PBE0-D3(BJ) gives the gas-phase reaction IrCp(CO)(PH3) → IrCp(CO) + PH3 an interatomic distance from iridium to the phosphorus atom of the leaving ligand in the reactant of 2.200 Å, a Σ(Wiberg-Mayer bond orders) to the leaving ligand of 0.77, a relaxed force constant of the cleaved bond, before cleavage of 281 N/m, a QTAIM charge of the leaving ligand in the reactant of 0.26 e and an electronic bond dissociation energy without fragment relaxation of 276 kJ/mol.